DFT results

formula & symmetry & system & functional & formation energy per atom [eV per atom] \\
\hline
Bi2InSbTe6 & Pm & sheet, 1 layer & PBE+D3(BJ) & -0.11 \\